Calculated properties

Calculations on K2NaLiAu4S4 [Imm2] with MACE-MPA-0 (machine-learned potential) (remark: doubtful: it relaxed to a cell whose proportions differ from the given one's by over 8%) yield an enthalpy of formation of -0.7 eV/atom.